DFT results

Calculations on Ag(C4H6N2S)(NO3) [P21/c] with derived from HSE06, and from the study of self-trapping (r²SCAN+rVV10, with the carrier's self-interaction removed), with any spin-orbit correction yield a calculated energy gap, corrected for any spin-orbit coupling, minus the depth of the self-trapped hole (STH) state measured from the VBM of 2.28 eV.

Calculations on thallium metavanadate (TlVO₃) [No. 57] with derived from HSE06, and from the study of self-trapping (r²SCAN+rVV10, with the carrier's self-interaction removed), with any spin-orbit correction yield a calculated energy gap, corrected for any spin-orbit coupling, minus the depth of the self-trapped hole (STH) state measured from the VBM of 1.91 eV.

With derived from HSE06, and from the study of self-trapping (r²SCAN, with the carrier's self-interaction removed), with any spin-orbit correction, we obtain for CuBa₂O₂Cl [No. 166] a calculated energy gap, corrected for any spin-orbit coupling, minus the depth of the self-trapped hole (STH) state measured from the VBM of 2.76 eV.

With derived from HSE06, and from the study of self-trapping (r²SCAN+rVV10, with the carrier's self-interaction removed), with any spin-orbit correction, we obtain for CuC₃N₃H₄Cl [No. 2] a calculated energy gap, corrected for any spin-orbit coupling, minus the depth of the self-trapped hole (STH) state measured from the VBM of 3.08 eV.